HSE03 gives YLuSi2O7 [C2] (on the lattice of LuScSi2O7) a calculated min. direct gap of 6.597 eV.
revTPSS predicts that La3Y3TaNbO14 [P1] has a calculated min. direct gap of 3.365 eV.